Simulation summary

Calculations on ordered In0.4Ga0.2Al0.4P (space group Cm) with AM05 (remark: doubtful) yield a mean electron effective mass of 0.37 electron masses.
With rVV10, we obtain for SnGe7Se8 (space group Cm) a lowest optical phonon at the zone centre (negative if imaginary) of 23.68 cm⁻¹.
With HSE06@PBE, we obtain for ordered Ge0.2Si0.8C (space group I-4) a calculated band gap of 2.36 eV.
Calculations on Hg3Zn5S8 (space group P3m1) with PW91 yield a mean electron effective mass of 0.09 electron masses.
Calculations on ordered Sc0.5In0.5N (space group P4/mmm) with GGA-PBE yield a lowest optical phonon at the zone centre (negative if imaginary) of 147.9 cm⁻¹.
With GGA-PBE, we obtain for sellaite (MgF2) (+1.6% axial strain in the [110] direction) a mean transverse strain of -0.230 %.
Calculations on GaAlAsBi (space group Pmm2) (-1% axial strain in the [001] direction) with PET-OMAD-S (machine-learned potential) yield a volume of 27.0 Å³ per atom.
Calculations on Ti3VO8 (space group C2/m) (+3% axial strain in the [010] direction) with GGA-PBE (remark: doubtful) yield a density of states within about 0.4 eV of the Fermi level of 0.274 states/eV per atom and a spin polarisation near the Fermi level of 89.84 %.